HISS+SOC gives the (100) surface of WNi3 (space group I4/mmm) (5.3 Å film) a theoretical band gap of 0.00 eV.
DFT (LDA) predicts that BaSrCuSi2O7 (space group P2_1) has a largest spin moment on one atom of 0.571 μB.
SOGGA predicts that the Hf2ZrTiN4(11-20) surface (space group P3m1) (4.6 Å thick layer) (remark: doubtful: it includes the strain energy of another functional's geometry) has a surface energy of 2.85 J/m2.
DFT-r2SCAN gives Cd on the Hg site (Cd_Hg) in Mg2HgZnS4 (space group P3m1) (on 1 of 4 sublattice sites) a lattice constant a of 3.993 Å, a lattice constant c of 13.11 Å, a mean distance from the doped site to its 4 nearest neighbours of 2.515 Å and a change in volume per atom of -0.148 %.